1. TaHfC2 (space group R3m): SevenNet-0 (machine-learned potential) c44 97.04 GPa, Poisson's ratio (Hill) 0.310, isotropic aggregate V_P 5.682 km s⁻¹, transverse wave speed c_T in a polycrystalline solid 2.982 km s⁻¹, Debye temperature Θ_D from the average sound velocity 432.6 K
2. RbPtH2 (space group Cmcm): HSE06 theoretical energy band gap 0.00 eV
3. Cu2InSb2 (space group P-3m1): PET-OMat-S (machine-learned potential) (remark: doubtful: it relaxed to a cell whose proportions differ from the given one's by over 8%) cell volume per atom 22.8 Å³ per atom
4. BaAg2GeS2Te2 (space group C2): HSE06 enthalpy of formation -0.75 eV atom⁻¹